Task: estimate the PBEsol ΔSCF on r2SCAN+rVV10 geometries result for a Cl atom (bonded to Al; Cl-Al 2.12 Å; one of 2 alike) of intact adsorbed AlCl3 on F-terminated Si(100)-(2×1) (one F per dimer atom) (surface coverage 0.85 nm⁻²) (remark: not checked against measurements; at best metastable, as a reacted form is lower).
Answer: Cl 2p3/2 XPS chemical shift referenced to the Cl atom bonded to Al in the free AlCl3 molecule -1.53 eV